Computed values

At the r2SCAN+rVV10 level, Hf0.5Zr0.5O2:Se in the polar Pca21 orthorhombic phase, 6.25% anion-site substitution (zero pressure, one Hf16Zr16O60Se4 SQS) shows a density of 8.293 g/cm³ and an effective polar phonon frequency of 272 cm-1. At the PBEsol level, randomly distributed substitutional W on Al sites in AlNi [Pm-3m] (24% of Al sites, equivalent to 11.8 per 100 total lattice sites) shows a density of 8.41 g/cm³ and a volume change from the perfect crystal with as many sites (uncertain by 0.5 points or more) of 3.7 %. At the r2SCAN+rVV10 level, monoclinic (P21/c) HfO2 with N on 3.12% of the anion sites and compensating vacancies on 1.56% of the O sites (clamped to the polar phase's (001) plane at -2% biaxial strain, in its own lowest orientation, Hf32O61N2 cell) shows a density of 10.447 g/cm³ and an effective polar phonon frequency of 367 cm-1. At the rev-vdW-DF2 level, solid Ho(bipy)(hfac)3 (molecular crystal, space group P21/c, 8 formula units per primitive cell, an ordered model of a disordered crystal) shows a density of 2.093 g/cm³ and a lattice constant along the unique axis of 18.815 Å. At the PBEsol level, randomly distributed substitutional I on Ir sites in Ir [Fm-3m] (5.8 defects per 100 lattice sites) shows a density of 21.5 g/cm³ and a volume change from the perfect crystal with as many sites (uncertain by 0.5 points or more) of 3.3 %. According to PBEsol, randomly distributed substitutional Br on Rh sites in Rh [Fm-3m] (5.8 defects per 100 lattice sites) has a density of 12.3 g/cm³ and a volume change from the perfect crystal with as many sites (uncertain by 0.5 points or more) of 2.3 %. At the PBEsol level, randomly distributed substitutional Ag on W sites in W [Im-3m] (6.0 defects per 100 lattice sites) shows a density of 19.1 g/cm³ and a volume change from the perfect crystal with as many sites (uncertain by 0.5 points or more) of 0.3 %. At the r2SCAN+rVV10 level, monoclinic (P21/c) Hf0.25Zr0.75O2 with Mg on 3.12% of the cation sites and compensating vacancies on 1.56% of the O sites (stress-free, one quasi-random Zr24Hf7MgO63 cell) shows a density of 6.660 g/cm³ and an effective polar phonon frequency of 348 cm-1. At the PBEsol level, randomly distributed substitutional Ge on Ru sites in Ru [P63/mmc] (6.2 defects per 100 lattice sites) shows a density of 12.4 g/cm³ and a volume change from the perfect crystal with as many sites (uncertain by 0.5 points or more) of 0.6 %. According to PBEsol, randomly placed Ag atoms on Ta sites in Ta [Im-3m] (3.0 per 100 lattice sites) has a density of 17.0 g/cm³ and a volume change from the perfect crystal with as many sites (uncertain by 0.5 points or more) of -0.2 %. According to rev-vdW-DF2, solid Sr(C13H22N)2 (C13H22N has SMILES Cc1c(C)c(CCN(C)C)[c-](C)c1C) (molecular crystal, space group R-3c, Z = 6 in the primitive cell, hypothetical structure based on the Ba analogue) has a density of 1.256 g/cm³, a lattice constant a of 17.028 Å and a lattice constant c of 44.750 Å. At the PBEsol level, randomly distributed substitutional Nb on Al sites in Al [Fm-3m] (12.0 defects per 100 lattice sites) shows a density of 3.57 g/cm³ and a volume change from the perfect crystal with as many sites (uncertain by 0.5 points or more) of 0.1 %. According to r2SCAN+rVV10, HfO2:Se in the polar Pca21 orthorhombic phase, 6.25% anion-site substitution (Hf32O60Se4 supercell, cell shape and volume relaxed to zero stress) has a density of 10.467 g/cm³ and an effective polar phonon frequency of 280 cm-1. According to rev-vdW-DF2, solid Cr(C2HF2N)(CO)5 (C2HF2N has SMILES [C-]#[N+]C(F)F) (molecular crystal, space group P-1, 2 formula units per primitive cell) has a density of 1.888 g/cm³ and a lowest optical phonon wavenumber at Γ of 31 cm-1. According to PBEsol, randomly distributed substitutional Si on Al sites in ScAl3 [Pm-3m] (4% of Al sites, equivalent to 2.9 per 100 total lattice sites) has a density of 3.11 g/cm³ and a volume change from the perfect crystal with as many sites (uncertain by 0.5 points or more) of -0.8 %. According to PBEsol, randomly distributed substitutional Co on Ti sites in TiSi2 [Fddd] (9% of Ti sites, equivalent to 2.9 per 100 total lattice sites) has a density of 4.27 g/cm³ and a volume change from the perfect crystal with as many sites (uncertain by 0.5 points or more) of -1.3 %. At the PBEsol level, amorphous Co65Ta35 (melt-quenched, begun with parallel moments) (remark: from only two cells; a learned potential made the glass) shows a density of 13.4 g/cm³. At the rev-vdW-DF2 level, solid Fe(C9H14P)(C5H5) (C9H14P has SMILES CC(C)(C)[PH+]=C1C=CC=C1) (molecular crystal, space group P212121, 4 formula units per primitive cell) shows a density of 1.421 g/cm³, a shortest lattice constant of 5.805 Å, a middle lattice constant of 9.859 Å, a longest lattice constant of 22.389 Å and a lowest optical phonon wavenumber at Γ of 21 cm-1. According to r2SCAN+rVV10, t-phase HfO2 (space group P42/nmc) with 3.12 cation% Ca and 3.12 cation% Mo (zero pressure, one Hf30CaMoO64 SQS) has a density of 10.168 g/cm³ and an effective polar phonon frequency of 197 cm-1. According to PBEsol, randomly placed S atoms on Cu sites in Cu [Fm-3m] (12.0 per 100 lattice sites) has a density of 8.41 g/cm³ and a volume change from the perfect crystal with as many sites (uncertain by 0.5 points or more) of 4.7 %.